Simulation summary

Task: estimate the r2SCAN result for Cu substituting for Rh in TiRh3 (Pm-3m) (4.17% Cu).
Answer: lattice parameter along the a axis 3.816 Å, average nearest-neighbor distance at the 12-coordinate dopant site 2.695 Å and change in cell volume per atom -0.379 %

Q: What does r2SCAN+D3(BJ) give for HfTe$_{6}$TiZr (P3m1)?
A: The lattice parameter along the a axis is 3.913 Å and the lattice parameter c is 19.96 Å.

Task: estimate the PBEsol result for Pb substituting for V in V2AlC MAX phase (P63/mmc) (25% Pb) (remark: doubtful: the cells may differ in a second way, such as a distortion that only some of them made, so their differences needn't come from the stated change).
Answer: lattice parameter along the a axis 2.982 Å, lattice parameter c 14.52 Å, average nearest-neighbor distance at the 3-coordinate dopant site 2.742 Å and change in cell volume per atom 19.61 %

Task: estimate the r2SCAN result for Na substituting for Zn (site 2 of 8) in ZnS (P3m1) (1 in 24).
Answer: lattice parameter along the a axis 3.822 Å, lattice parameter c 25.07 Å, average nearest-neighbor distance at the 4-coordinate dopant site 2.607 Å and change in cell volume per atom 1.233 %

Q: What does r2SCAN give for NbPtCu (P-6m2)?
A: The lattice parameter along the a axis is 4.345 Å and the lattice parameter c is 2.722 Å.

Task: estimate the PBEsol result for blue gold (AuIn$_{2}$).
Answer: lattice parameter along the a axis 6.538 Å
Measurements on it find a = 6.502 Å (fluorite).

Q: What does r2SCAN give for Al substituting for Ni in Ru2NiB2 (P4/mbm) (1 in 8)?
A: The lattice parameter along the a axis is 5.398 Å, the lattice parameter c is 3.332 Å, the average nearest-neighbor distance at the 4-coordinate dopant site is 2.272 Å and the change in cell volume per atom is 0.782 %.

Q: What does r2SCAN give for a Sr atom occupying a Ca lattice site (Sr$_\text{Ca}$) in CaCuIn$_{2}$ (Cmcm) (1 of 8 replaced)?
A: The lattice parameter along the a axis is 4.441 Å, the unit cell dimension b is 10.83 Å, the lattice parameter c is 7.440 Å, the average nearest-neighbor distance at the 13-coordinate dopant site is 3.392 Å and the change in cell volume per atom is 1.226 %.